At the PBEsol level, Bi substituting for Sn in SrSnO3 (Imma) (1 in 6) shows a calculated widest gap near the Fermi level of 1.149 eV and a calculated gap between filled and empty levels of 0.000 eV. As measured, undoped SrSnO3 (Pnma) has a band gap of 3.93 eV.
According to PBE, a neutral Cu-on-Al antisite in AgCu2Al (P3m1) (36-atom cell) has a density of states within about 0.4 eV of the Fermi level of 0.327 states/eV per atom.
According to r2SCAN, Y substituting for Ca in CaLa2S4 (I-42d) (1 in 4) (remark: doubtful) has a substitution energy of 0.56 eV.
At the PBE level, Si₉C₈N (#8) (pair in the middle configuration) (remark: doubtful: it includes the strain energy of another functional's geometry) shows an interaction energy of the pair (negative for attraction) of 0.086 eV.
At the LDA level, ordered LiZnAs₀.₇₅P₀.₂₅ (#215) shows a bulk modulus of 75 GPa.
At the rVV10 level, AgBP2S6 (C2) shows a lowest optical phonon at the zone centre (negative if imaginary) of 47.71 cm⁻¹.
According to PBE0@PBE, the (100) surface of RuGeS (#31) (thickness t = 7.4 Å) has an ionization energy of 4.87 eV.
At the r2SCAN level, the (11-20) surface of CdHgTe2 (P3m1) (11.5 Å film) shows a mean distance to the nearest neighbour of 2.798 Å, a distance between the film's outermost nuclei of 9.661 Å and a shortest distance between two atoms of 2.758 Å.